Within r²SCAN+U, GaCrGeO6 (P42nm) is found to have a formation energy per atom of -1.8 eV atom⁻¹.

hexagonal Bi2MnSc6 (P-62m, no. 189) was studied in r²SCAN, where its magnetic moment on the manganese atom equals -3.51 μB.

Within r²SCAN+rVV10, monoclinic GaSBr7 (Pc, no. 7) is found to have an E_above_hull of 0.0 meV atom⁻¹, a cohesive energy Ec of 2.28 eV atom⁻¹ and a mass per unit volume of 3.76 g cm⁻³.

Within r²SCAN, monoclinic Ru5FeNb4 (C2/m, no. 12) (remark: metallic, and in good metals electrons carry most of the heat) is found to have a Pugh's ductility index (B/G) of 2.58, a longitudinal sound velocity of 5.92 km s⁻¹, a transverse sound velocity of 2.99 km s⁻¹, a mean sound velocity vm of 3.36 km s⁻¹, a Debye temperature (ΘD) of 403 K and a κph,min of 1.1 W/m·K.

Within r²SCAN, monoclinic Ti6C5O (C2/m, no. 12) is found to have a 44 component of the elastic stiffness tensor in Voigt notation of 200 GPa, a 55 component of the elastic stiffness tensor in Voigt notation of 200 GPa, a 66 component of the elastic stiffness tensor in Voigt notation of 199 GPa, a 15 component of the elastic stiffness tensor in Voigt notation of 2.8 GPa, a 25 component of the elastic stiffness tensor in Voigt notation of 2.7 GPa and a 35 component of the elastic stiffness tensor in Voigt notation of 2.3 GPa.

Within HSE, orthorhombic CrNa5Br8 (Cmmm, no. 65) is found to have a calculated Eg of 3.3 eV.

tetragonal MnNb2B2 (P4/mbm, no. 127) was studied in r²SCAN, where its atomic volume equals 12 Å³/atom.

PdAu2Sn3 (R-3c) was studied in r²SCAN, where its Vzz(Pd) equals -4.69 ×10²¹ V/m², its EFG asymmetry parameter η at the Pd site equals 0.00, its absolute value of the nuclear quadrupole coupling constant of palladium equals 74.9 MHz, its Pd NQR frequency ν_NQR (highest line) equals 22.5 MHz, its Vzz(Sn) equals -5.87 ×10²¹ V/m² and its EFG asymmetry parameter η at the Sn site equals 0.08.